Computed values

Formula & Symmetry & Theory & Static dielectric constant ε_0 \\
\hline
LiBF4 & P3121 & r²SCAN & 3.6 \\
ZrNiSn half-Heusler & - & r²SCAN & 24.7 \\
tetragonal YBi2O4I & P4/mmm, tetragonal & r²SCAN & 25.0 \\
triclinic Ba3P4O13 & P-1, triclinic & r²SCAN & 10.9 \\